amorphous Si3N4 with 4.3 NH2 and 4.3 NH per nm², dichlorobis(cyclopentadienyl)hafnium adsorbed on a full inhibitor layer of acetylacetone (enol) (bound by Hacac + NH2* → C5H7O2* + NH3; 3.4 per nm²), less one molecule per cell,, 1.16 nm² cell, gas at 10 Pa by transition-state theory on ωB97M-V//r2SCAN+rVV10 (remark: not checked against measurements; one patch of a glass that a learned potential made; the slab has a lower form; with estimated vibrations) => log10 θeq of the intact molecule at 250 °C, neglecting reactions -3.9
gas-phase dissociative ionization e⁻ + SiMe3Cl → SiMe3⁺ + Cl + 2 e⁻ by r2SCAN-D4//ωB97X-D3(BJ) (remark: not checked against measurements) => thermodynamic energy threshold E_thr at 0 K 11.24 eV
MoOCl2(ads) on Si-terminated MoSi2(112), tetragonal phase by rev-vdW-DF2 (remark: some starts fell apart, so it may be short-lived) => Mo–O bond length in the adsorbate 2.07 Å
gas-phase dissociative electron attachment e⁻ + SnMe3(OSiH3) → SnMe2(OSiH3) + CH3⁻ by r2SCAN-D4//ωB97X-D3(BJ) (remark: not checked against measurements) => thermodynamic energy threshold E_thr at 0 K 2.78 eV
a-In–Ga–Zn–O with cation ratio In:Ga:Zn = 4:1:1, O atom (bonded to 2 In and 2 Zn at 1.93 to 2.29 Å), sample 1, generated by quenching, no defect introduced by HSE06 on r2SCAN geometries (remark: such values missed their lab check; a learned potential made the glass) => C_Q (e²qQ/h) of ¹⁷O -2.20 MHz
isolated neutral Zr–Ru atom pair, lowest electronic state identified by scalar-relativistic r2SCAN => energy of the next electron configuration found above the lowest at 0.3 Å separation 0.36 eV, energy of the next electron configuration found above the lowest at 0.35 Å separation 0.50 eV, energy of the next electron configuration found above the lowest at 0.4 Å separation 0.02 eV, energy of the next electron configuration found above the lowest at 0.45 Å separation 0.27 eV, energy of the next electron configuration found above the lowest at 0.5 Å separation 0.10 eV, energy of the next electron configuration found above the lowest at 0.6 Å separation 0.33 eV
single F-for-O substitution in an amorphous oxide with cation composition In:Ga:Zn = 1:3:6, O site with Ga–O = 1.79 Å and Zn–O = 1.90, 2.00 Å before defect formation by DD-PBE0 (remark: a learned potential made the glass; not checked against measurements; one site in one model; a lower form of another sort isn't counted) => O vacancy filling energy relative to ½F2 (q = 0 empty, q = +1 filled, EF at the CBM, negative if exothermic) -3.24 eV, O vacancy filling energy relative to ½F2 (q = +2 empty, q = +1 filled, EF at the CBM, negative if exothermic) -3.96 eV
PtAl (P213), free-standing 0.24 nm thick (100) film, 2 atomic layers, both faces Al/Pt-terminated and cut 0.92 Å above the next Al/Pt layer by DFT-r2SCAN => Fermi-level DOS per atom 0.429 states/(eV atom)